First-principles data

formula & symmetry & system & method & lowest of the three local vibrational mode energies of N (host atoms fixed) [meV] & second-lowest of the three local vibrational mode energies of N (host atoms fixed) [meV] & highest N vibrational frequency ħω in the rigid-lattice approximation [meV] \\
\hline
Pd2Si & P-62m & N migration by the interstitial mechanism, at the highest saddle for diffusion along [001], N next to 1 Si and 2 Pd, host Si displaced off the lattice sites & r²SCAN & 41 & 54 & 100 \\